DFT results

When bulk GaSb (F-43m) in which 3.12% of the gallium sites are occupied by tin (impurity density 5.5×10²⁰ cm⁻³) (neutral dopants in a periodic supercell, lattice constants fixed at the undoped r2SCAN+rVV10 values, without SOC) is calculated with TASK on r2SCAN geometries (remark: the same calculation in HSE06 missed its lab check; the sampled k-points may miss some valleys), the optical bandgap increase of the undoped host with as many excess electrons in a homogeneous neutralizing background is 0.597 eV, the electron effective mass from the plasma frequency (undoped host in jellium, same n) is 0.175 mₑ and the bare plasma energy of the jellium-doped host at the same electron density is 2.08 eV.
When γ-InSe (R3m) with 3.12 % of the Se atoms substituted by Br, i.e. 5.3×10²⁰ Br per cm³ (bulk layered crystal, charge-neutral dopants in a periodic supercell, site adjacent to 3 In (upper half of its layer in z), lattice of the undoped host from r2SCAN+rVV10, local symmetry 3m, spin-orbit omitted) is calculated with HSE06 on r2SCAN+rVV10 geometries (remark: this method missed its lab check; another form is close in energy, and other methods may prefer it), the band-filling shift of the absorption edge for as many electrons in the rigid bands of the dopant-free host is 0.915 eV, the m*<sub>opt</sub> (undoped host, rigid bands, same electron concentration) is 0.330 mₑ and the bare plasma energy for the same number of electrons in the rigid bands of the undoped host is 1.49 eV.
We ran TASK on r2SCAN geometries on bulk InSb (F-43m) in which 1.56% of the antimony sites are occupied by carbon (impurity density 2.3×10²⁰ cm⁻³) (neutral dopants in a periodic supercell, lattice constants fixed at the undoped r2SCAN+rVV10 values, without SOC) (remark: the same calculation in HSE06 missed its lab check) and found that its blue shift of the absorption edge is 0.120 eV, its m*<sub>h</sub>,opt is 0.361 mₑ and its ħω_p is 0.928 eV.
When GaAlAs2 (P-4m2) with Cd on 6.25% of the Ga sites (6.8×10²⁰ cm⁻³) (ordered alloy, periodic array of neutral dopants, at the undoped r2SCAN lattice, no spin-orbit coupling) is calculated with HSE06 on r2SCAN geometries (remark: this method missed its lab check), the blue shift of the absorption edge is 0.232 eV, the m*<sub>h</sub>,opt is 0.494 mₑ and the ħω_p is 1.38 eV.
When GaAlAs2 (P-4m2) with Mg on 6.25% of the Ga sites (6.8×10²⁰ cm⁻³) (ordered alloy, periodic array of neutral dopants, at the undoped r2SCAN lattice, no spin-orbit coupling) is calculated with HSE06 on r2SCAN geometries (remark: this method missed its lab check), the blue shift of the absorption edge is 0.290 eV, the m*<sub>h</sub>,opt is 0.488 mₑ and the ħω_p is 1.39 eV.
When bulk GaAs (F-43m) in which 3.12% of the gallium sites are occupied by mercury (impurity density 6.9×10²⁰ cm⁻³) (periodically repeated neutral dopants, lattice constants fixed at the undoped r2SCAN values, no SOC) is calculated with LAK on r2SCAN geometries (remark: the same calculation in HSE06 missed its lab check), the blue shift of the absorption edge is 0.251 eV, the m*<sub>h</sub>,opt is 0.436 mₑ and the ħω_p is 1.47 eV.
When Si-doped InGaZnO<sub>4</sub> (R3m, 4% of Zn sites, 4.9×10²⁰ cm⁻³) (crystal with separate Ga and Zn layers, neutral dopants in a periodic supercell, undoped r2SCAN lattice parameters, C<sub>s</sub> site symmetry, without SOC) is calculated with LAK on r2SCAN geometries (remark: the same calculation in HSE06 missed its lab check), the band-filling shift of the absorption edge for as many electrons in the rigid bands of the dopant-free host is 1.119 eV, the m*<sub>opt</sub> (undoped host, rigid bands, same electron concentration) is 0.417 mₑ and the bare plasma energy for the same number of electrons in the rigid bands of the undoped host is 1.80 eV.
We ran r2SCAN on In<sub>2</sub>O<sub>3</sub> (Ia-3) doped with phosphorus to 9.5×10²⁰ cm⁻³ (3.12% of the indium sites) (neutral dopants periodically arranged on sites of symmetry 2 with 6-fold oxygen coordination, undoped lattice constants from r2SCAN, SOC omitted) (remark: the same calculation in HSE06 missed its lab check) and found that its band-filling shift of the absorption edge for as many electrons in the rigid bands of the dopant-free host is 1.716 eV, its m*<sub>opt</sub> (undoped host, rigid bands, same electron concentration) is 0.463 mₑ and its bare plasma energy for the same number of electrons in the rigid bands of the undoped host is 2.38 eV.
When zinc-doped GaAlAs<sub>2</sub> (P-4m2) containing 6.8×10²⁰ cm⁻³ of substitutional Zn_Ga (6.25% of that sublattice) (ordered alloy, neutral dopants in a periodic supercell, undoped r2SCAN lattice parameters, without SOC) is calculated with r2SCAN (remark: the same calculation in HSE06 missed its lab check), the blue shift of the absorption edge is 0.267 eV, the m*<sub>h</sub>,opt is 0.493 mₑ and the ħω_p is 1.38 eV.